CdZnSe2 (space group P-4m2) / r2SCAN+rVV10 / B_0: 60 GPa
Mo2ReSi (space group P42/mmc) / DFT-PBEsol / B_0: 291 GPa
cubic BaZrO3 (space group Pm-3m) / DFT-r2SCAN / B_0: 163 GPa
trigonal Ga3AlTeSe3 (space group P3m1, no. 156) / r2SCAN+D4 / B_0: 29 GPa